Computed values

We ran r2SCAN on NaBa3Ir2O9 (P63/mmc) and found that its Na-site Vzz is 0.166 ×10²¹ V/m², its EFG asymmetry parameter η at the Na site is 0.00, its magnitude of CQ(Na) is 0.417 MHz and its frequency of the uppermost Na NQR line is 0.208 MHz.

We ran r2SCAN on Dy4RhIn (F-43m, no. 216) and found that its Rh-site Vzz is 10.6 ×10²¹ V/m², its EFG asymmetry parameter η at the Rh site is 0.00, its In-site Vzz is 10.5 ×10²¹ V/m², its EFG asymmetry parameter η at the In site is 0.00, its magnitude of CQ(In) is 197 MHz and its frequency of the uppermost In NQR line is 32.8 MHz.